DFT results

When Ga2Te3 in Cc is calculated with r²SCAN+rVV10, the mass per unit volume is 5.54 g/cm³, the signed distance to the hull of all other phases (positive above) is 9 meV per atom and the cohesive energy is 3.09 eV atom⁻¹. In experiments on Ga2Te3 (F-43m), the cohesive energy is 3.04 eV per atom (heats of formation). In experiments on Ga2Te3 (α, F-43m), the density is 5.57 g/cm³ (300 K). We ran OFR2 on hexagonal WNiP in P-62m, hexagonal and found that its mass per unit volume is 12.49 g/cm³ and its electronic density of states at the Fermi level N(EF) is 0.81 per eV per atom. When monoclinic CaLaMnNbO6 in Pc, monoclinic is calculated with DFT (r2SCAN), the mass per unit volume is 5.51 g/cm³, the signed distance to the hull of all other phases (positive above) is -7 meV per atom and the cohesive energy is 6.38 eV atom⁻¹. When ZrMoAl in Amm2 is calculated with DFT (r2SCAN), the mass per unit volume is 6.63 g/cm³, the signed distance to the hull of all other phases (positive above) is 22 meV per atom, the cohesive energy is 5.34 eV atom⁻¹ and the electronic density of states at the Fermi level N(EF) is 0.85 per eV per atom.